Q: What does PBE0-D3(BJ) give for the gas-phase reaction Cu(tfac) → Cu + tfac (tfac: trifluoroacetylacetonato)?
A: The shortest Cu-O bond length to the leaving ligand in the reactant is 1.885 Å, the r_max(Cu–O), leaving ligand, reactant is 1.889 Å, the total Wiberg-Mayer bond order to the leaving ligand is 0.57, the net charge on the dissociating ligand in the undissociated reactant from Bader analysis is -0.72 e and the non-ZPE-corrected dissociation energy to fragments in their unrelaxed geometries is 391 kJ/mol.

Task: estimate the PBE0-D3(BJ) result for the gas-phase reaction Cu(mmp)2 → Cu(mmp) + mmp (mmp: 1-methoxy-2-methyl-2-propoxo).
Answer: shortest Cu-O bond length to the leaving ligand in the reactant 1.836 Å, r_max(Cu–O), leaving ligand, reactant 2.032 Å, total Wiberg-Mayer bond order to the leaving ligand 0.61, net charge on the dissociating ligand in the undissociated reactant from Bader analysis -0.60 e and non-ZPE-corrected dissociation energy to fragments in their unrelaxed geometries 374 kJ/mol